Computed values

| Formula | Symmetry | Case | Functional | Remark | Result | experiment |
|---|---|---|---|---|---|---|
| wurtzite MgTe | - | (0001) biaxial strain, ε$_∥$ = -4.5%, ε$_⊥$ = 0 | DFT (PBE) | - | energy relative to the unstrained structure 38.12 meV atom⁻¹; mean in-plane stress σ$_∥$ (positive = tensile) -4.246 GPa | - |
| CoO | No. 36 | - | DFT (r2SCAN) | - | largest local magnetic moment (spin contribution) 2.402 μ_B | CoO (rock salt, Fm-3m): ordered moment = 3.8 μB (for Co) |
| MoFe$_2$Al | No. 139 | biaxial ε$_∥$ = +0.75%, (001) plane | MACE-MPA-0 (machine-learned potential) | doubtful | energy relative to the unstrained structure 1.087 meV atom⁻¹; mean in-plane stress σ$_∥$ (positive = tensile) 1.849 GPa | - |
| W$_3$MoSe$_8$ | No. 25 | - | PBE+D3(BJ) | doubtful | electron effective mass 0.69 m_e | - |
| In$_3$P$_2$As | No. 8 | ordered, space group Cm, 44% unlike pairs | DFT (PBEsol) | - | enthalpy of formation -0.2 eV atom⁻¹ | - |
| Ta$_2$Pt$_2$SSe$_7$ | No. 6 | biaxial ε$_∥$ = +0.75%, (001) plane | PBE+D3(BJ) | - | volume 21 Å³/atom | - |
| Sc$_3$InN$_4$ | No. 166 | under uniaxial strain of -4.5% in the [0001] direction, other dimensions fixed | DFT (PBEsol) | doubtful | energy relative to the unstrained structure 30.55 meV atom⁻¹ | - |
| CoAgP4 | P21/c | - | SevenNet-l3i5 (machine-learned potential) | - | bulk modulus 128 GPa | - |
| CuGaO$_2$ | No. 160 | +1% axial strain in the [1$\bar{1}$00] direction | DFT (PBEsol) | - | calculated band gap E$_g$ 0.0 eV | unstrained CuGaO2 (delafossite): optical gap = 3.6 eV (direct absorption edge) |
| TiSi2O6 | C222 | - | DFT (PBEsol) | - | crystallographic density D$_x$ 2.344 g cm⁻³; mean NN distance 1.643 angstrom; a 5.155 angstrom; cell length b 9.434 angstrom; unit-cell parameter c 5.826 angstrom; ⟨d⟩ from the Ti site to its 4 NNs 1.801 angstrom | - |
| GaAl$_3$P$_2$As$_2$ | No. 156 | - | DFT (PBEsol) | - | volume 22 Å³/atom | - |
| SnGeSiS$_6$ | No. 9 | P = 3 GPa | DFT (PBE) | - | calculated direct band gap 1.776 eV | - |